{"formula": "Sr5OS4", "sg": "I4, No. 79", "case": "electron carriers", "xc": "HSE06 + SOC", "600 K Seebeck coefficient when doped to 1e+18 carriers per cubic centimeter [μV K⁻¹]": -600, "600 K Seebeck coefficient when doped to 1e+19 carriers per cubic centimeter [μV K⁻¹]": -402, "600 K Seebeck coefficient when doped to 1e+20 carriers per cubic centimeter [μV K⁻¹]": -211, "600 K Seebeck coefficient when doped to 1e+21 carriers per cubic centimeter [μV K⁻¹]": -58}
{"formula": "CsNiF3", "sg": "R-3m, No. 166", "xc": "r²SCAN+U and HSE06", "vibrational frequency with the highest IR intensity [1/cm]": 387, "integrated intensity of the strongest infrared absorption band [km/mol]": 267, "sum of IR intensities [km/mol]": 915, "maximum polar-mode LO frequency ωLO [1/cm]": 460}